Calculated properties

Within SevenNet-l3i5 (machine-learned potential), PbSeO4 in C2/c is found to have a lowest Γ-point phonon frequency excluding acoustic modes (imaginary reported as negative) of -77.82 1/cm.
trigonal ordered MgSe$_{0.25}$Te$_{0.75}$ in P3m1 (-0.5% (0001) biaxial strain) was studied in DFT (LDA), where its lowest Γ-point phonon frequency excluding acoustic modes (imaginary reported as negative) equals 29.02 1/cm and its ε$_∞$ (isotropic average) equals 5.479.
Within PET-OMAD-S (machine-learned potential), trigonal Cd$_5$MgS$_3$Se$_3$ in P3m1 is found to have a lowest Γ-point phonon frequency excluding acoustic modes (imaginary reported as negative) of 22.48 1/cm.
Within MACE-MPA-0 (machine-learned potential), cubic Sc$_3$HfN$_4$ in Pm-3m is found to have a lowest Γ-point phonon frequency excluding acoustic modes (imaginary reported as negative) of 161.1 1/cm.
wurtzite ZnS in P63mc (-1.2% biaxial strain in the (0001) plane) was studied in DFT (PBE), where its lowest Γ-point phonon frequency excluding acoustic modes (imaginary reported as negative) equals 68.61 1/cm and its ε$_∞$ (isotropic average) equals 5.847. In experiments on unstrained ZnS (phase not stated), the electronic permittivity is 5.105.
Within optB88-vdW, CuAu-ordered copper indium selenide is found to have a lowest Γ-point phonon frequency excluding acoustic modes (imaginary reported as negative) of 58.18 1/cm.
Within MACE-MPA-0 (machine-learned potential), cubic TaK$_2$AsO$_6$ in Fm-3m is found to have a lowest Γ-point phonon frequency excluding acoustic modes (imaginary reported as negative) of 179.2 1/cm.
C40 tungsten silicide ((0001) in-plane biaxial strain of +2.4%, no out-of-plane cell relaxation) was studied in SevenNet-l3i5 (machine-learned potential), where its lowest Γ-point phonon frequency excluding acoustic modes (imaginary reported as negative) equals 85.71 1/cm.
tetragonal Zr$_2$SrCaO$_6$ in P4/mmm was studied in rigid-ion Morse (force field), where its lowest Γ-point phonon frequency excluding acoustic modes (imaginary reported as negative) equals -84.69 1/cm.
Within DFT (r2SCAN), monoclinic ordered Ge$_{0.75}$Si$_{0.25}$ in C2/m (+3% [001] uniaxial strain) is found to have a lowest Γ-point phonon frequency excluding acoustic modes (imaginary reported as negative) of 67.43 1/cm.
Within DFT (PBEsol), InAlN2 in I-42d is found to have a lowest Γ-point phonon frequency excluding acoustic modes (imaginary reported as negative) of 146.0 1/cm, an ε$_∞$ (isotropic average) of 6.176 and a zero-frequency electronic refractive index (directional average) of 2.485.
trigonal GaScCu$_2$O$_4$ in P-3m1 was studied in MACE-MPA-0 (machine-learned potential), where its lowest Γ-point phonon frequency excluding acoustic modes (imaginary reported as negative) equals 51.18 1/cm.